Calculated properties

Task: estimate the r2SCAN result for Sc<sub>3</sub>AlN<sub>4</sub> (space group P-43m) (uniaxial strain ε = -0.75% along [110]).
Answer: effective mass of electrons 0.49 mₑ

Q: What does PBE give for Sr<sub>3</sub>HfTi<sub>2</sub>O<sub>9</sub> (space group P4/mmm) (under 16 GPa)?
A: The effective mass of electrons is 0.60 mₑ.

Q: What does r2SCAN give for PbZnSSe (space group P63mc)?
A: The effective mass of electrons is 0.31 mₑ.

Task: estimate the PBEsol result for MgZn2Te3 (space group Imm2).
Answer: effective mass of electrons 0.11 mₑ

Q: What does PBE give for Ge<sub>3</sub>HfO<sub>8</sub> (space group C2/m)?
A: The effective mass of electrons is 0.27 mₑ.

Q: What does PBEsol give for BaPbW<sub>2</sub>O<sub>8</sub> (space group I-4)?
A: The effective mass of electrons is 1.14 mₑ.

Q: What does LDA give for AlB<sub>3</sub>N<sub>2</sub>P<sub>2</sub> (space group P3m1)?
A: The effective mass of electrons is 0.32 mₑ.

Q: What does PBEsol give for strontium aluminum tantalate (space group P4/mmm) ((001) biaxial strain, ε = -1%) (remark: doubtful)?
A: The effective mass of electrons is 0.39 mₑ.

Q: What does PBE give for M'-type yttrium tantalate ((010) biaxial strain, ε = -1%) (remark: doubtful: the result may have an error that comes from the set-up or the analysis)?
A: The effective mass of electrons is 1.79 mₑ.

Q: What does r2SCAN give for CdVO3 (space group Cmcm)?
A: The effective mass of electrons is 0.88 mₑ.

Task: estimate the PBEsol result for Ba3SnTi2O9 (space group P4/mmm) (at 15 GPa).
Answer: effective mass of electrons 0.58 mₑ

Q: What does PBE give for chalcopyrite lithium gallium telluride?
A: The effective mass of electrons is 0.24 mₑ.

Q: What does RPBE give for Ge<sub>2</sub>HfSiN<sub>4</sub>O<sub>2</sub> (space group P1) (uniaxial strain ε = +2% along [010])?
A: The effective mass of electrons is 0.45 mₑ.

Q: What does PBEsol give for SnGeS<sub>2</sub> (space group P1) (remark: doubtful)?
A: The effective mass of electrons is 0.32 mₑ.

Q: What does revPBE give for yttrium niobate (space group P-4m2) (under 3 GPa) (remark: doubtful)?
A: The effective mass of electrons is 0.64 mₑ.

Task: estimate the GLLB-SC result for SnZn<sub>2</sub>S<sub>3</sub> (space group P3m1).
Answer: effective mass of electrons 0.71 mₑ

Q: What does PBE+D3(BJ) give for Zn<sub>5</sub>Se<sub>3</sub>Te<sub>2</sub> (space group Imm2) (uniaxial strain ε = -1% along [001])?
A: The effective mass of electrons is 0.09 mₑ.

Task: estimate the PBEsol result for HfZr2TiO8 (space group Pm) (-0.75% biaxial strain in the (100) plane) (remark: doubtful).
Answer: effective mass of electrons 3.09 mₑ

Q: What does r2SCAN give for KNaNiF<sub>4</sub> (space group Fmm2)?
A: The effective mass of electrons is 5.28 mₑ.

Task: estimate the PBE result for Li2TaNbO6 (space group R3) (remark: doubtful).
Answer: effective mass of electrons 1.50 mₑ

Q: What does PW91 give for a free-standing 2D crystal of W<sub>3</sub>MoS<sub>7</sub>Te (in-plane ε<sub>xx</sub> = ε<sub>yy</sub> = -1.2%)?
A: The effective mass of electrons is 0.47 mₑ.

Q: What does WC give for CSi<sub>5</sub>N<sub>8</sub> (space group F-43m)?
A: The effective mass of electrons is 0.46 mₑ.

As measured, unstrained SiC (phase not stated) has an electron mass of 0.6 m_e.
Task: estimate the GFN1-xTB (tight binding) result for silicon carbide (space group P-6m2) (uniaxial strain ε = -1% along [1-100]).
Answer: effective mass of electrons 0.86 mₑ

Q: What does r2SCAN give for Bi<sub>4</sub>PO<sub>4</sub>I (space group C2/m)?
A: The effective mass of electrons is 0.19 mₑ.

Q: What does PBEsol give for MgCd<sub>4</sub>ZnS<sub>6</sub> (space group P3m1) ((10-10) biaxial strain, ε = +2.4%)?
A: The effective mass of electrons is 0.15 mₑ.

Q: What does PBE+D3(BJ) give for LaLuAl2O6 (space group I-42m) (at 3 GPa)?
A: The effective mass of electrons is 0.72 mₑ.

Task: estimate the PBE+D3(BJ) result for In2SeS (space group P-6m2).
Answer: effective mass of electrons 0.10 mₑ

Task: estimate the PBE+D3 result for Cd<sub>5</sub>MgS<sub>2</sub>Se<sub>4</sub> (space group P3m1).
Answer: effective mass of electrons 0.12 mₑ

Q: What does PBE give for cubic SnHfO<sub>3</sub> (under 3 GPa)?
A: The effective mass of electrons is 0.25 mₑ.

Q: What does PBEsol give for ZrSi<sub>3</sub>O<sub>8</sub> (space group P2/m)?
A: The effective mass of electrons is 0.83 mₑ.

Q: What does PBE+D3(BJ) give for Cs<sub>2</sub>CaH<sub>2</sub>Cl<sub>2</sub> (space group P4/mmm)?
A: The effective mass of electrons is 1.10 mₑ.

Task: estimate the WC result for vacancy-ordered double perovskite Cs2PtCl6 (space group Fm-3m) (+1.5% biaxial strain in the (001) plane).
Answer: effective mass of electrons 0.87 mₑ